Task: estimate the RPBE//rev-vdW-DF2 result for the (CH3)2NNH2* fragmentation step giving N(CH3)2* + NH2* on a HfN(100) slab with an Hf/N mixed termination (remark: the program warned about an electronic state).
Answer: activation energy (Ea) relative to the adsorbed reactant state 0.24 eV and transition-state energy referenced to the vapor-phase reactant -0.04 eV

Q: What does r2SCAN+rVV10//rev-vdW-DF2 give for splitting of chemisorbed CH3CH into adsorbed CH2CH and a hydrogen adatom on Si-terminated TaSi2(10-12) (remark: the same calculation in rev-vdW-DF2 missed its lab check)?
A: The activation energy (Ea) relative to the adsorbed reactant state is 0.67 eV.

Task: estimate the RPBE//rev-vdW-DF2 result for the reaction RuH(PF2)2(PF3)2* → RuH(PF2)2(PF3)* + PF3* on Ru(0001) (remark: a bond is so stretched that an adsorbate may be little more than its pieces; the barrier may be far too high, as the path may not begin at the reactant's lowest pose; the path may not begin at the reactant's pose).
Answer: activation energy (Ea) relative to the adsorbed reactant state 0.63 eV

Task: estimate the optB88-vdW//rev-vdW-DF2 result for decomposition of adsorbed CHCHCHCHCHCHCC to adsorbed CHCHCHCC and adsorbed CHCHCH on the Cu(111) surface (remark: the same calculation in rev-vdW-DF2 missed its lab check).
Answer: activation energy (Ea) relative to the adsorbed reactant state 1.44 eV